Calculated properties

Within DFT-PBEsol, tetragonal SnTiSrBaO6(100) surface in I-4 (slab thickness = 5.7 Å) is found to have an electron affinity of 2.15 eV.
Within DFT-HSE06, pyrochlore cadmium pyroantimonate is found to have a calculated widest gap near the Fermi level of 1.984 eV and a calculated gap between filled and empty levels of 1.984 eV.
Ga2AlAs3 in P3m1 was studied in r2SCAN+rVV10, where its calculated smallest direct gap equals 1.229 eV.
Within PET-OMat-S (machine-learned potential), trigonal ZrSi7C8 in P3m1 is found to have a shear modulus (Hill average) of 133.0 GPa, a Young's modulus (Hill average) of 324.2 GPa and a highest zone-centre vibration of the computed cell of 848.6 cm⁻¹.